{"formula": "O2 Ti1", "sg": "P42/nmc, #137", "case": "under an applied pressure of 10 GPa", "xc": "SCAN", "remark": "doubtful: it includes the strain energy of another functional's geometry", "enthalpy relative to the P21/c structure [meV/atom]": 91.67}